diamond cubic Si (Fd-3m), Zn on Si's site next to interstitial Fe, charge 0, spin 2, about Cs symmetry, nucleus: Si with 3 Si at 2.34 to 2.35 Å, 1 Zn at 2.43 Å and 1 Fe at 2.74 Å, 2.74 Å from the atom with the most spin
functional: hybrid DFT (HSE06)
remark: the isotropic part lacks core polarization
principal ²⁹Si hyperfine value (smallest in size): -12.4 MHz
principal ²⁹Si hyperfine value (middle in size): -12.9 MHz
principal ²⁹Si hyperfine value (largest in size): -16.9 MHz

α-quartz SiO2 (P3221), Sn on Si's site next to interstitial O, charge +1, spin 1/2, about C1 symmetry, nucleus: Si with 4 O at 1.60 to 1.62 Å, 4.33 Å from the atom with the most spin
functional: hybrid DFT (HSE06)
remark: the isotropic part lacks core polarization
principal ²⁹Si hyperfine value (smallest in size): 0.40 MHz
principal ²⁹Si hyperfine value (middle in size): 0.89 MHz
principal ²⁹Si hyperfine value (largest in size): 0.98 MHz

4H-SiC (No. 186), Oᵢ-Cᵢ, 4H polytype, charge -1, spin 1/2, about Cs symmetry, nucleus: Si with 4 C at 1.76 to 1.89 Å, 1.76 Å from the atom with the most spin
functional: hybrid DFT (HSE06)
remark: the isotropic part lacks core polarization
principal ²⁹Si hyperfine value (smallest in size): 29.7 MHz
principal ²⁹Si hyperfine value (middle in size): 29.8 MHz
principal ²⁹Si hyperfine value (largest in size): 32.0 MHz

beta-Si₃N₄, Hᵢ-Al_Si, charge -1, spin 1/2, about Cs symmetry, nucleus: Si with 4 N at 1.73 to 1.74 Å, 2.74 Å from the atom with the most spin
functional: hybrid DFT (HSE06)
remark: this charge is never the stable one; the isotropic part lacks core polarization
principal ²⁹Si hyperfine value (smallest in size): -1.57 MHz
principal ²⁹Si hyperfine value (middle in size): -1.69 MHz
principal ²⁹Si hyperfine value (largest in size): -3.06 MHz

N2 O1 Si2 (No. 36), V_O center, charge -1, spin 1/2, about C1 symmetry, nucleus: Si with 1 O at 1.64 Å and 3 N at 1.72 to 1.74 Å, 3.18 Å from the atom with the most spin
functional: hybrid DFT (HSE06)
remark: the isotropic part lacks core polarization
principal ²⁹Si hyperfine value (smallest in size): -58.3 MHz
principal ²⁹Si hyperfine value (middle in size): -58.4 MHz
principal ²⁹Si hyperfine value (largest in size): -64.9 MHz